At the harmonic transition-state theory on rev-vdW-DF2 level, RuO(OH)* → RuO* + OH* on Al/Ru-terminated RuAl(110) (remark: this method missed its lab check on barriers) shows a log10 kf(200 °C) in s⁻¹ of 6.7, a log10 kf(300 °C) in s⁻¹ of 7.8, a log10 kf(400 °C) in s⁻¹ of 8.6 and a log10 of the reverse rate constant in s⁻¹ at 300 °C, per site at unit coverages of 8.4.
According to r2SCAN+rVV10, the etch step CF4(g) → CF2 (on 1 Al) + 2 F (each on 1 Al) (CF4 breaking its C-F bond) on uncovered Al(111) surface (cell area 1.10 nm²) has a ZPE correction to the activation energy from the adsorbed state of -0.08 eV, a ZPVE correction to the saddle-point energy relative to isolated reactants of -0.07 eV, a zero-point energy change upon adsorption prior to reaction of 0.01 eV and a zero-point energy correction to the reaction energy, from separated reactants to product of -0.12 eV.
At the GGA-PBEsol level, the band of the antisymmetric Al-C stretch of CH3 bonded to Al (mixed with the skeletal bend at Al bonded to two C and two O; one mode per cell) at the reacting site before the step O-H* + O-AlMe2* → (O)2AlMe* + CH4 (earlier: AlMe3 monomer binds at O-H and loses Me as CH4) on a-InGaZnO4 terminated by OH at an areal density of 6.9 nm⁻² (simulation cell of 1.2 nm²) (remark: not checked against measurements; one small patch, and a learned potential made the glass) shows an IR band intensity per simulation cell (electric field along the surface normal) of 6.4 km/mol.
At the ωB97M-V/SMD//B3LYP-D4 level, the first transition state in the aqueous cleavage of the Si-O bond of Si(OH)2-O in the ring Si(OH)2O(SiH2O)4 (a cluster model of SiO2) by HF with HCl (3 further explicit waters, etchant at 1 mol/L, its parts already together, associative path; at this point: Si-F forms and H transfer) shows a Si-O WBO (bond to leaving group) of 0.61, an intrinsic atomic orbital (IAO) charge on the Si center of 1.90 e, an IAO atomic charge on the departing O atom of -1.01 e and a Wiberg index for the partially formed Si-F bond of 0.24.
According to HSE06 on r2SCAN geometries, an H atom (neighbours Ga at 1.58 Å (which has 3 O), Ga at 1.89 Å (4 O), In at 2.42 Å (4 O); nearest O at 2.51 and 2.63 Å) at an O vacancy holding one H (charge 0; as H on metal; the missing O was bonded to 1 In and 3 Ga; nearest metals Ga at 1.4 Å, Ga at 2.2 Å, In at 2.3 Å, Ga at 2.7 Å and Ga at 3.3 Å) in non-crystalline In-Ga oxide of metal composition In:Ga = 1:2 (remark: not checked against measurements; a learned potential made the glass; it may ionize in a larger cell; this form is never the stable one in HSE06) has an isotropic part of the ¹H hyperfine tensor of 8.1 MHz, an A_min(¹H) (hyperfine principal value of smallest magnitude) of -3.8 MHz, a principal ¹H hyperfine coupling constant of intermediate magnitude of -4.6 MHz and a largest-magnitude principal value of the ¹H hyperfine tensor of 32.8 MHz.
At the r2SCAN with HSE06 band edges level, an Au dopant on a Ga site in luzonite-type Ga3AlAs4 (chemically ordered alloy) (remark: spin-orbit coupling matters here, and is left out; less sure for a partly filled d or f shell) shows a (-/2-) charge transition level above the VBM of 0.86 eV and a (-/2-) charge transition level below the CBM of 0.81 eV.
At the r²SCAN level, Ga on Al's site next to Hf on Al's site in alpha-Al2O3 (space group R-3c) (in its lowest form at each charge) (remark: not checked against measurements) shows an algebraically smallest eigenvalue of Pij, the elastic dipole tensor, in the +1 charge state with EF at the valence-band edge (positive if the crystal expands) of 19.8 eV, an intermediate principal double-force moment of the defect (elastic dipole, positive = expansive), charge +1, Fermi level at the top of the valence band of 19.8 eV and a largest principal elastic dipole component, q = +1, Fermi level referenced to and set at the VBM (positive sign for lattice dilation) of 23.3 eV.
At the G0W0@ωB97X-D3(BJ)//ωB97X-D3(BJ) level, gaseous SiMe2(OEt) (name: ethoxodimethylsilicon) (remark: not checked against measurements) shows an ionization energy of occupied level 1, counted from the highest, degenerate levels grouped of 7.5 eV, an ionization energy of occupied level 2, counted from the highest, degenerate levels grouped of 10.5 eV, an ionization energy of occupied level 3, counted from the highest, degenerate levels grouped of 10.7 eV, an ionization energy of occupied level 4, counted from the highest, degenerate levels grouped of 11.0 eV, an ionization energy of occupied level 5, counted from the highest, degenerate levels grouped of 11.3 eV and an ionization energy of occupied level 6, counted from the highest, degenerate levels grouped of 11.7 eV.
According to HSE, a Nb dopant on an Al site in InAlP2 (space group P-4m2) (remark: less sure for a partly filled d or f shell) has a (+/0) charge transition level above the VBM of 0.79 eV, a (+/0) charge transition level below the CBM of 1.48 eV, a (0/-) charge transition level above the VBM of 2.09 eV and a (0/-) charge transition level below the CBM of 0.17 eV.
According to B2GP-PLYP-D3(BJ)//ωB97X-D3(BJ), the gas-phase ion-pair formation e⁻ + TaO(OH)(OtBu)2 → TaO(OtBu)2⁺ + OH⁻ + e⁻ (remark: not checked against measurements) has a 0 K thermochemical threshold energy of 10.56 eV.
According to RPBE//rev-vdW-DF2, H2 adsorbed on Si-terminated PtSi(011) (axes b < a < c) precovered with 5.1 CH3 per nm² (1.58 nm² cell) (remark: the same calculation in rev-vdW-DF2 missed its lab check on clean surfaces; an adsorbed state may be short-lived) has a change in adsorption energy relative to the clean surface (positive = weaker binding) of 0.01 eV.
According to HSE06 on r2SCAN+rVV10 geometries, rock-salt MgO with 1 Ga and 1 Li on Mg sites in a 16-formula-unit supercell (most stable configuration found, cell and ions fully relaxed, I4/mmm symmetry) (remark: not checked against measurements) has a computed energy band gap of 6.42 eV.
At the r2SCAN ΔSCF on r2SCAN+rVV10 geometries level, a C atom (in CH3In; bonded to 3 H and In) of the adsorbed product of the step InMe2* → InMe* + Me* (earlier: InMe3 dissociates at its bond to Me) on clean Ge(100)-p(2×2) with buckled dimers (adsorbed at a surface density of 0.78 × 10¹⁴ per cm²) (remark: its lab check passed, but had no case like this; the product may have lower forms) shows an EB(C 1s) (adsorbate-free surface E_vac = 0, calibrated to one experimental line) of 288.22 eV.
According to harmonic transition-state theory on r2SCAN+rVV10//rev-vdW-DF2, the reaction AlFI* → AlF* + I* on Al-terminated D023-ZrAl3(110) (remark: the same calculation in rev-vdW-DF2 missed its lab check on barriers) has a log10 kf(200 °C) in s⁻¹ of 11.1, a log10 kf(300 °C) in s⁻¹ of 11.4, a log10 kf(400 °C) in s⁻¹ of 11.6 and a log10 of the reverse rate constant in s⁻¹ at 300 °C, per site at unit coverages of 11.0.
At the PBEsol on HSE06 geometries level, Al on Si's site next to B on Si's site in Si2N2O (space group Cmc21) (charge -1, spin 1/2, about C1 symmetry, nucleus: Si with 1 O at 1.62 Å and 3 N at 1.70 to 1.77 Å, 1.77 Å from the atom with the most spin) (remark: the isotropic part lacks core polarization) shows an isotropic part of the ²⁹Si hyperfine tensor of 23.0 MHz and an anisotropic part b of the silicon-29 hyperfine interaction (where A∥ = a + 2b) of 0.36 MHz.
At the r2SCAN+rVV10//rev-vdW-DF2 level, Ni(CH2CHCH2)2 adsorbed on Ni/Si-terminated NiSi(111) precovered with 7.8 Ni per nm² (1.16 nm² cell) (remark: the same calculation in rev-vdW-DF2 missed its lab check on clean surfaces; an adsorbed state may be short-lived; it binds differently on the clean surface) shows a change in adsorption energy relative to the clean surface (positive = weaker binding) of -0.99 eV.
At the rev-vdW-DF2 level, the band of the antisymmetric N-C stretch of CH3 bonded to N (mixed with the rock of CH3 bonded to N; the 2nd highest in wavenumber of 3 such; one mode per cell) at the reacting site after the step Hf(NMe2)4 → Hf(NMe2)3* + NMe2* on bare AlN(10-10) (0.9 nm² cell) (remark: not checked against measurements; the product may have lower forms) shows an IR band intensity per simulation cell (electric field along the surface normal) of 0.3 km/mol.
At the r²SCAN level, an O atom (bonded to 1 In and 4 Zn; 3.35 Å from the defect) at two interstitial H from a split H2 (charge 0; as one H on metal and a hydroxyl; the metals nearest to either H are Zn at 1.6 Å, Zn at 2.3 Å, Zn at 2.4 Å, Zn at 2.4 Å and Zn at 2.6 Å) in amorphous In-Zn oxide (In:Zn = 1:3) (remark: not checked against measurements; a learned potential made the glass; with the core hole its sign may differ) shows a ΔEB(O 1s, initial state) with respect to the pristine-film O average of 0.25 eV and an O 1s binding energy shift in the initial-state approximation, relative to the same atom without the defect of 0.08 eV.
According to rev-vdW-DF2, an adatom of Ni on free-standing monolayer GeS (puckered) has a most stable charge state for EF at midgap of 0.00 e.
At the LAK on r2SCAN geometries level, an O atom (bonded to 1 In and 3 Zn; 3.05 Å from the defect) at an O vacancy (charge +2; the missing O was bonded to 4 Zn; nearest metals Zn at 2.1 Å, Zn at 2.4 Å, Zn at 2.5 Å, Zn at 3.1 Å and Zn at 3.2 Å) in non-crystalline In-Zn oxide of metal composition In:Zn = 1:5 (remark: such values missed their lab check; a learned potential made the glass; includes a lasting rearrangement of the glass) shows a C_Q(¹⁷O) of -2.87 MHz.
At the rev-vdW-DF2 level, Si2H6 adsorbed on Co/Si-terminated CoSi(100) precovered with 13.7 Si per nm² (1.17 nm² cell) shows an adsorbate net charge from Bader charge analysis of -0.05 e, an adsorption-induced work function change of -0.02 eV and a highest unscaled harmonic adsorbate frequency ω_max of 2147 cm-1.
At the r²SCAN level, hexagonal ZnO (P63mc) with Bi substituting for 2.78% of the Zn atoms (1.2×10²¹ cm⁻³) (periodically repeated neutral dopants, lattice constants fixed at the undoped r2SCAN values) (remark: the same calculation in HSE06 missed its lab check) shows a Δm*_opt/m*_opt due to SOC (rigid-band undoped host, same electron count) of 0.0 %.
At the r2SCAN+rVV10 level, dicobalt hexacarbonyl tert-butylacetylene adsorbed on bare rutile TiO2(110) (intact molecule, surface coverage 0.65 nm^-2) shows a Q_Bader(adsorbate), net of 0.03 e and an adsorbate-induced shift of the vacuum level of -1.06 eV.
At the rev-vdW-DF2 level, an ordered monolayer of the phosphonic acid C8H19O3P (R-PO(OH)2 → RPO3H* + ½ H2, R = octyl) on clean ZrN(100) surface (areal density 3.18 nm⁻², 1-molecule supercell) (remark: not checked against measurements) shows a ΔE_rxn per molecule (vs uncoated surface + gas, negative if favourable) of -4.45 eV, a grafting energy per unit area from the vapour onto the ungrafted surface (negative = favourable) of -14.2 eV/nm² and a work function Φ of the uncoated substrate of 2.73 eV.
According to G0W0@ωB97X-D3(BJ)//ωB97X-D3(BJ), gaseous SiMe3(NC4H8) (name: trimethyl(pyrrolidino)silane) has an ionization energy of occupied level 7, counted from the highest, degenerate levels grouped of 13.5 eV, an ionization energy of occupied level 8, counted from the highest, degenerate levels grouped of 13.7 eV, an ionization energy of occupied level 9, counted from the highest, degenerate levels grouped of 14.2 eV, an ionization energy of occupied level 10, counted from the highest, degenerate levels grouped of 14.9 eV, an ionization energy of occupied level 11, counted from the highest, degenerate levels grouped of 14.9 eV and an ionization energy of occupied level 12, counted from the highest, degenerate levels grouped of 16.4 eV.
At the HSE level, a Pt dopant on an Y site in YAl3N4 (space group Cm) (chemically ordered alloy) (remark: spin-orbit coupling matters here, and is left out; less sure for a partly filled d or f shell; the host's gap may be too narrow) shows a (-/2-) charge transition level above the VBM of 2.94 eV and a (-/2-) charge transition level below the CBM of 0.79 eV.
According to r2SCAN+rVV10, a shorted capacitor of wurtzite Al0.67Sc0.33N (0001) on Mo(110) and under Ru(0001) (8 cation planes thick, ordered alloy with zigzag chains of the rarer cation, bcc Mo and hcp Ru strained to fit the film, abrupt single-domain model, polarized toward the top interface) (remark: not checked against measurements) has a fraction of the bulk out-of-plane polarization retained at the center of the film of 103 %.
At the r2SCAN+rVV10 level, one triplet O2 molecule in amorphous CaMgSi2O6 (at one cell's lowest site, centred 2.03 Å from the nearest atom of the undisturbed glass, closest contact O to O 2.62 Å, at rest) (remark: a learned potential made the glass; bonds of the glass change; the search can miss sites where the gas takes an electron or reacts) shows a highest harmonic eigenfrequency of the guest with the glass immobilised of 1580 cm-1, a 2nd highest harmonic normal-mode frequency of the gas species with the glass network fixed of 210 cm-1, a harmonic wavenumber ν̃ of the 3rd highest guest mode in a rigid glass matrix of 180 cm-1, a harmonic vibrational frequency of the guest's 4th highest mode with the glass atoms frozen of 170 cm-1, a harmonic vibrational frequency of the guest's 5th highest mode with the glass atoms frozen of 160 cm-1 and a harmonic vibrational frequency of the guest's 6th highest mode with the glass atoms frozen of 70 cm-1.
At the RPBE//rev-vdW-DF2 level, the reaction AlH(CH3)2* → AlH(CH3)* + CH3* on Al/Sc-terminated Al3Sc(111) precovered with 2.5 acac per nm² (2.03 nm² cell, acac: acetylacetonate) (remark: this method puts whole depositions too far uphill) shows a surface reaction energy ΔE, each adsorbate in its own cell of -0.07 eV.
At the r2SCAN+rVV10 level, C2H4 adsorbed on Si(100)-(2×1), with one F on each dimer atom (coverage 0.85 per nm², intact) (remark: at best metastable, as a reacted form is lower in r2SCAN+rVV10) shows a surface distortion energy of 0.03 eV, a molecular deformation energy on adsorption of 0.00 eV, an adsorbate-surface interaction energy E_int at the adsorbed geometry of -0.25 eV, an adsorption energy contribution from nonlocal vdW correlation of -0.13 eV, a ΔZPE of adsorption of 0.04 eV and a highest harmonic ν̃ of the adsorbate of 3231 cm-1.
At the r2SCAN+rVV10//rev-vdW-DF2 level, solid Zr(C20H29)(C7H7) (C20H29 has SMILES c1c(C2CCCC2)c[c-](C2CCCC2)c1C1CCCC1, C7H7 has SMILES C1=CC=C[CH-]C=C1) (molecular crystal, space group Pna21, 8 formula units per primitive cell, an ordered model of a disordered crystal) (remark: the same calculation in rev-vdW-DF2 missed its lab check on differences between like compounds) shows a ΔE_sub (static, no vibrations) of 174.8 kJ/mol and a sublimation enthalpy at 298 K from the static energy with a −2RT correction of 169.8 kJ/mol.
According to r2SCAN with a full core hole, an O atom (neighbours Ga at 1.86 Å (which has 4 O), Ga at 1.89 Å (4 O), Ga at 1.95 Å (5 O)) in non-crystalline In-Ga oxide of metal composition In:Ga = 1:5 (defect-free, melt-quenched sample 7, broadened by 1 eV, energy scale aligned to the experimental peak of ZnO) (remark: not checked against measurements; a learned potential made the glass) has an O K-edge absorption intensity at the top of peak 1 of 3 (as a cross section) of 1.46 Mb, an O K-edge absorption cross section at the 2nd of 3 peaks of 1.07 Mb and a maximum cross-section of the 3rd of 3 peaks in the O K-edge absorption spectrum of 0.40 Mb.